Calculated properties

ZnTe [F-43m], in shear on (111) along [1-10], other stresses relaxed by HSE06 on r²SCAN geometries (remark: the same calculation in r2SCAN missed its lab check; another distortion may set in much earlier) => theoretical shear strength estimated at the r2SCAN peak-stress strain 4.23 GPa
InP [F4̄3m], ordered alloy formed by replacing 1 out of every 8 P atoms with N, charge-neutral In₈P₇N cell with F4̄3m symmetry, sheared on the (111) plane in the [112̄] direction, remaining stresses relaxed to zero by PBEsol (remark: not checked against measurements; earlier instabilities weren't tested) => ideal shear strength τ_max (first peak of true stress vs. strain) 3.51 GPa, engineering shear strain γ at the ideal shear strength 28 %, relative change in theoretical shear strength compared with the undoped material -11.6 %
BP [F-43m], in shear on (111) along [-1-12], other stresses relaxed by HSE06 on r²SCAN geometries (remark: the same calculation in r2SCAN missed its lab check; a rough estimate, from a coarse k-mesh) => theoretical shear strength estimated at the r2SCAN peak-stress strain 44.0 GPa
Al₂Pt [Fm3̄m], C1 fluorite lattice, fully relaxed shear along [112̄] on the (111) plane by RPBE (remark: the same calculation in r2SCAN missed its lab check; in r2SCAN an instability sets in before the peak) => ideal shear strength τ_max (first peak of true stress vs. strain) 10.3 GPa
Al₂MgO₄ [Fd3̄m], spinel-type structure, shear on the (111) plane in the [1̄1̄2] direction, remaining stresses relaxed to zero by RPBE (remark: the same calculation in r2SCAN missed its lab check; in r2SCAN an instability sets in before the peak) => ideal shear strength τ_max (first peak of true stress vs. strain) 17.1 GPa
AlAs [F4̄3m], (111)[1̄1̄2] shear loading, all other σij = 0 by PBEsol (remark: the same calculation in r2SCAN missed its lab check; in r2SCAN an instability sets in before the peak) => ideal shear strength τ_max (first peak of true stress vs. strain) 9.83 GPa